First-principles data

Q: What does r²SCAN molecular dynamics give for the recoil ejection of H from the surface of (100) face of silicon, 2×1 reconstructed and covered with one hydrogen per dimer atom, after gaining 2.5 HCl units per square nanometer (kick along the outward normal to the H atom, which has 1 H-Si bond to the surface and lies 0.32 Å below the highest atom, 1.18 nm² cell at 0 K, one trajectory after a recoil of 4.171 eV)?
A: The surface-normal KE of H (t = 1.96 fs) is 3.42 eV, the surface-normal KE of H (t = 4.27 fs) is 1.97 eV, the surface-normal KE of H (t = 7.42 fs) is 0.83 eV, the surface-normal KE of H (t = 11.76 fs) is 0.40 eV and the surface-normal KE of H (t = 19.39 fs) is 0.23 eV.

Task: estimate the transition-state theory on rev-vdW-DF2//r²SCAN+rVV10 result for the reaction MoCl5 → MoCl5* (between the inhibitors) at a full inhibitor layer of butanethiol (bound by BuSH → C4H9S* + ½ H2; 5.9 per nm²) on bare Mo(110) slab (1.54 nm² cell, gas at 10 Pa) (remark: not checked against measurements; each molecule is taken to wait as the bound ion; from a constrained structure, not a true saddle; the adsorbed precursor is ionized, so this holds only at about one per cell; the inhibitors move aside, over an unknown barrier; the top may be a constrained point on the way into the layer; with estimated vibrations).
Answer: base-10 logarithm of the unimolecular rate constant from the adsorbed state in s⁻¹ at 400 °C -10.5

Task: estimate the DFT (LDA) result for rutile TiO2 with 1 Al for Ti and 1 Sb for Ti in 8 formula units (lowest arrangement found, stress-free, space group Imm2, the ideal rutile cell's axes a ≤ b) (remark: not checked against measurements; functionals disagree on whether it's polar; undoped rutile TiO2 comes out much too soft; includes local shifts around the defects).
Answer: avg. Ti polar shift ∥ a 0.000 Å, average b-axis polar displacement of titanium atoms 0.000 Å, polar displacement parallel to c averaged over titanium sites 0.044 Å and ionic polarization calculated from formal charges 5.8 μC cm⁻²

Task: estimate the rev-vdW-DF2 result for Si3H8 dissociation into SiH3SiH2 and SiH3 on the Si-terminated (011) surface of PtSi (lattice axes b < a < c) (remark: this method missed its lab check).
Answer: activation energy (Ea) relative to the adsorbed reactant state 0.59 eV and transition-state level on the energy profile, with the gas-phase reactant as zero 0.11 eV

Q: What does transition-state theory on HSE06-D3(BJ)//r²SCAN+rVV10 give for bis(ethylcyclopentadienyl)ruthenium adsorbed on a full inhibitor layer of ethanol (bound by EtOH + OH* → C2H5O* + H2O; 5.4 per nm²) on amorphous Al2O3 with 7.2 OH per nm² (1.11 nm² cell) (remark: not checked against measurements; one patch of a glass that a learned potential made; the slab has a lower form; with estimated vibrations)?
A: The Arrhenius activation energy Ea,des for desorption of the intact molecule, T = 250 °C is 0.63 eV, the log10 of the first-order rate constant for molecular desorption in s⁻¹ at 150 °C is 10.7 and the log10 of the first-order rate constant for molecular desorption in s⁻¹ at 250 °C is 12.2.

Task: estimate the r²SCAN-D4//ωB97X-D3(BJ) result for an intermediate of the gas-phase ligand exchange Ni(CH2CHCH2)Cp + Al(CH3)3 → Ni(CH2CHCH2)(CH3) + Al(CH3)2Cp (singlet, with both the old and the new bonds) (remark: not checked against measurements).
Answer: enthalpy relative to the separated reactants at 298 K -18.2 kJ/mol

Q: What does HSE06+D3(BJ) give for a dangling bond on oxygen bridging two aluminum atoms, with hydrogen introduced, near the interface of an amorphous Al2O3 film on a single layer of MoS2 (2.1 Å into the amorphous Al2O3 from interface 2) (remark: one site in one model; a lower structure may be missing; not checked against measurements)?
A: The binding energy Eb referenced to an isolated H atom, positive for a bound state, with the defect charge unchanged at 0 is 5.52 eV, the binding energy (positive if bound) relative to a free H atom (Fermi level at the VBM of monolayer MoS2) is 5.52 eV, the binding energy (positive if bound) relative to a free H atom (Fermi level at mid-gap of monolayer MoS2) is 4.68 eV and the binding energy (positive if bound) relative to a free H atom (Fermi level at the CBM of monolayer MoS2) is 3.62 eV.

Q: What does r²SCAN+rVV10 give for wurtzite Al0.75Sc0.25N doped with 16.7% Y on the cation sites (stress-free, one quasi-random Al28Sc12Y8N48 cell)?
A: The ECN(N) is 3.6 and the mean bond length of nitrogen atoms is 1.972 Å.

Task: estimate the PBE0-D3(BJ)//ωB97X-D3(BJ) result for the gas-phase dissociative electron attachment e⁻ + VO(OiPr)2 → VO(OiPr) + OiPr⁻ (remark: not checked against measurements).
Answer: 0 K thermochemical threshold energy 2.61 eV

Q: What does ωB97M-V with measured sublimation enthalpies and rev-vdW-DF2's formation energy of the solid give for the reaction RhCl(CO)2(g) + 4/3 Al(CH3)3(g) → RhAl(s) + 1/3 AlCl3(g) + 2 CO(g) + 4 CH3(g) (remark: this method missed its lab check)?
A: The enthalpy of reaction at 298 K is 3.13 eV.

Task: estimate the r²SCAN+rVV10 result for one CO molecule in amorphous Si40O40N18C10H14 cell representing SiOCN with 11 at.% H (at one cell's lowest site, centred 3.03 Å from the nearest atom of the undisturbed glass, closest contact O to H 2.67 Å, at rest) (remark: the glass is a bond-switching model; for the intact gas, which may also react with the glass).
Answer: largest harmonic wavenumber of the guest species with the host immobilized 2190 cm-1, 2nd highest harmonic frequency from the guest-only partial Hessian 110 cm-1, 3rd highest harmonic frequency from the guest-only partial Hessian 90 cm-1, guest harm. vib. freq. (4th highest, glass fixed) 60 cm-1, guest harm. vib. freq. (5th highest, glass fixed) 60 cm-1 and guest harm. vib. freq. (6th highest, glass fixed) 50 cm-1

Task: estimate the RPBE result for GaN (space group P63mc) (wurtzite structure, in uniaxial strain normal to (0001), lateral lattice held).
Answer: true tensile stress at 15% strain 22.8 GPa

Task: estimate the vdW-DF2 result for HCHO on Ru(0001)-(1×1)-H with H in fcc hollow sites (coverage 0.99 per nm², reacted: CH3O (with H from the surface, on Ru)) (remark: not checked against measurements; other products may be lower).
Answer: energy of reactive adsorption from the gas phase, negative for exothermic adsorption -0.98 eV

Task: estimate the hybrid DFT (HSE06) result for V_O near the interface of m-HfO2 (001) over amorphous SiO2 (2.2 Å into the amorphous SiO2 from interface 1, total charge 0, reaction: among the atoms of Si-Si + a free H atom, a step that breaks Si-Si and Si-O and forms Si-H) (remark: one path at one site in one model; a more direct path may be much lower; not checked against measurements).
Answer: ETS − EIS 0.09 eV and reverse reaction barrier 1.29 eV

Q: What does a collision-limit estimate on PBE0-D3(BJ) give for the gas-phase reaction In(dmamp) → In + dmamp (dmamp: 1-dimethylamino-2-methyl-2-propoxo) (remark: not checked against measurements; spin-orbit coupling is treated only roughly)?
A: The maximum possible log10 k∞ at 200 °C, k∞ in s⁻¹ is -20.9, the maximum possible log10 k∞ at 300 °C, k∞ in s⁻¹ is -14.3 and the maximum possible log10 k∞ at 400 °C, k∞ in s⁻¹ is -9.6.

Q: What does DFT (LDA) give for HfO2:(Nb,N) in the polar Pca2₁ phase, 6.25% cation-site Nb and 3.12% anion-site N (stress-free, one quasi-random Hf30Nb2O62N2 cell, single domain, axis 1 the long one and 3 along the polarization as counted from fluorite) (remark: not checked against measurements)?
A: The piezoelectric charge constant d33 is -2.1 pm/V, the piezoelectric charge constant d31 is -2.0 pm/V, the piezoelectric charge constant d32 is -2.0 pm/V, the piezoelectric charge constant d15 is -2.3 pm/V, the piezoelectric charge constant d24 is 8.2 pm/V and the film piezoelectric modulus d33,f under substrate clamping, along c is -3.47 pm/V.